HSE06 gives a sheet of silicon (Si) a vacuum work function of 4.68 eV.

HSE03 gives a sheet of carbon (C) (remark: doubtful) a vacuum work function of 4.29 eV.

LDA predicts that a sheet of tantalum(IV) sulfide (TaS2) (two stacked monolayers, same orientation, sulfur above deeper-lying sulfur) has a vacuum work function of 5.34 eV.

PBE+D3(BJ) gives a sheet of Al2PbGeI2 (two layers, turned 180°, I over Al) (remark: doubtful) a vacuum work function of 3.84 eV.

r2SCAN gives a sheet of niobium disulphide (NbS2) (parallel bilayer, S-on-Nb stacking) a vacuum work function of 5.48 eV.

LDA gives a sheet of hafnium ditelluride (HfTe2) a vacuum work function of 4.96 eV.

optB88-vdW predicts that a sheet of titanium diselenide (TiSe2) (two monolayers stacked with a 180° twist, selenium above titanium) has a vacuum work function of 5.59 eV.

LDA gives a sheet of As1 Cd2 I1 (two monolayers stacked with a 180° twist, iodine above arsenic) (remark: doubtful) a vacuum work function of 4.52 eV.

r²SCAN+D3(BJ) predicts that a sheet of diindium tritelluride (In2Te3) (two stacked monolayers, same orientation, tellurium above deeper-lying tellurium) has a vacuum work function of 5.36 eV.

rev-vdW-DF2 predicts that a sheet of gallium antimonide (GaSb) (2L, θ = 180°, Sb atop Sb) has a vacuum work function of 4.52 eV.

rev-vdW-DF2 gives a sheet of zirconium ditelluride (ZrTe2) a vacuum work function of 5.06 eV.

rev-vdW-DF2 gives a sheet of S1 Se1 Ti1 (two monolayers stacked with a 180° twist, sulfur above titanium) (remark: doubtful) a vacuum work function of 5.61 eV.